Computed values

Q: What does one-shot HSE06 on r2SCAN+rVV10 orbitals and geometries give for a substrate-free HfO2 film with a thickness of 6 cation layers, cut parallel to the (001) plane of the polar Pca21 crystal (polar c axis, 1×2 supercell, 2 OH⁻ adsorbed on the positive surface and as many H⁺ on the negative, 1 Ba substituting for Hf and 1 O vacancy, all per 52 Å² cell, dopants in the central layers) (remark: not checked against measurements; the doped film is only metastable; includes a lasting rearrangement of the host)?
A: The solution energy (taking up rock-salt BaO and giving off monoclinic HfO2) is 0.458 eV per Ba.